Calculated properties

formula, space group, case, method, remark, result
MgScNi₄, F4̄3m, "neutral Mg vacancy, 24-atom supercell", DFT-LDA, -, electronic density of states near the Fermi level (within about 0.4 eV) 0.857 states/eV per atom
FeCo3Al2, P4/mmm, "neutral Co vacancy (14-fold site), 24-atom cell, from the pure elements", GGA-PBEsol, -, E_form 1.48 eV
TaMoN, P4/nmm, "Cd replacing Ta, sublattice concentration 1/8", r2SCAN+SOC, -, electronic density of states near the Fermi level (within about 0.4 eV) 0.260 states/eV per atom
HfTi3Al2, P-3m1, "V substituting for Hf, 1 in 6", r2SCAN+SOC, -, electronic density of states near the Fermi level (within about 0.4 eV) 0.917 states/eV per atom
Ni₂Cu₃AlIn₄, Cm, -, MACE-MPA-0 (machine-learned potential), -, V/N 16.4 Å³/atom
RbNa₂TaSe₄, I4̄2m, "(100) surface plane, 15.1-Å-thick slab", r²SCAN, -, ionisation energy 6.05 eV
HfZr3NbN5, I4mm, -, PET-OMAD-S (machine-learned potential), -, V/N 11.4 Å³/atom
Ac₄Se₂TeSH₄, C2/m, -, PET-OMat-S+D3(BJ) (machine-learned potential), -, shear modulus (VRH average) 44.05 GPa; Hill Young's modulus EH 109.6 GPa; Γ-point frequency of the computational cell's topmost phonon branch 1150 1/cm; polycrystalline transverse sound velocity 2.331 km/s; elastic Debye temperature θD 279.1 K
Sc7BiTe2Se2, P1, middle pair, HSE, -, electronic density of states near the Fermi level (within about 0.4 eV) 0.615 states/eV per atom
Ta₉Co₂S₆, P6̄2m, -, r²SCAN, -, electronic density of states near the Fermi level (within about 0.4 eV) 0.503 states/eV per atom
TiV2C2, Immm, "(010) surface, 8.0 Å film", optB86b-vdW, -, electronic density of states near the Fermi level (within about 0.2 eV) 0.584 states/eV per atom
Mg₃CdAsSe₂I, P1, -, PET-OMat-S (machine-learned potential), -, enthalpy of formation -0.85 eV/atom
Sc₃Rh₇P₄, C2/m, "neutral P vacancy (5-fold site), 28-site supercell, all Δμ = 0 relative to the elemental phases", HSE, doubtful: it includes the strain energy of another functional's geometry, E_form 3.54 eV
ZrPt₄S₅Se₅, Cm, -, r2SCAN+D3(BJ), -, cell length a 30.83 Å; lattice parameter b 3.647 Å; unit cell dimension c 5.630 Å; conventional-cell β 91.26 deg
TiIr₂Al, I4/mmm, "Ag replacing Ir, sublattice concentration 1/16", HSE, -, electronic density of states near the Fermi level (within about 0.4 eV) 0.275 states/eV per atom
Ca₂Zn₃InGa₄, P4̄m2, "neutral H interstitial, 30-atom supercell", DFT-LDA, -, electronic density of states near the Fermi level (within about 0.4 eV) 0.282 states/eV per atom